Computed values

Compound, Space group, Theory, Remark, "Energy of mixing ΔE_mix (reference states: InN and AlN, both in space group F-43m) [meV/atom]"
Al3InN4, P-43m, DFT-LDA, doubtful: it includes the strain energy of another functional's geometry, 46.47